formula; symmetry; method; bulk modulus [GPa]
KMgPCl6; P312; GGA-PBEsol; 18